DFT results

* InAl4Sb5 [Imm2], Mg on Al's site, site 4d at 0 0.2 0.0: r2SCAN+rVV10 with HSE06 band edges transition level above valence band (0/-1) 0.03 eV, transition level below conduction band (0/-1) 1.57 eV
* CuTaO3 [C2/m], (1 1 -1) face, Cu termination above O, from the bulk band edges: r2SCAN meta-GGA ionization energy 5.80 eV